At the DD-PBE0 level, a substitutional chlorine impurity (Cl_O) in amorphous InGaZnO4 prepared by melt quenching at 3 K/ps (threefold O site in the pristine host, with Ga at 1.87 Å, Zn at 2.06 Å and In at 2.12 Å) (remark: a learned potential made the glass; not checked against measurements; one site in one model) shows an O-vacancy filling reaction energy vs. ½Cl2 (q_empty = 0, q_filled = +1, EF at CBM, favorable below zero) of -2.03 eV and an O-vacancy filling reaction energy vs. ½Cl2 (q_empty = +2, q_filled = +1, EF at CBM, favorable below zero) of -2.99 eV.